Calculated properties

Q: What does DLPNO-CCSD(T)/CBS//B3LYP-D4 plus ωB97M-V/SMD solvation give for the attack of aqueous F⁻, accompanied by NH4⁺, that breaks the Si–Si bond of the Si cluster model SiH(OH)2-SiH3 (3 further explicit waters, etchant at 1 mol/L, its parts already together, associative path) (remark: this method missed its lab check)?
A: The ΔG(separated reactants → reactant complex) at 25 °C is 14.6 kJ/mol, the relative Gibbs energy of TS1 (Si-F formation, 25 °C, separated reactants taken as zero) is 42.6 kJ/mol, the free energy of intermediate 1 (adduct) at 25 °C with respect to the separated reactants is 29.3 kJ/mol, the free energy of the second transition state (Si–Si bond breaking) with respect to the isolated reactants at 25 °C is 53.7 kJ/mol, the relative free energy of the bond-cleaved second intermediate bearing a new group on its center (25 °C, sum of isolated reactants set to zero) is 30.4 kJ/mol and the ΔG_PC relative to isolated reactants (T = 25 °C) is -87.4 kJ/mol.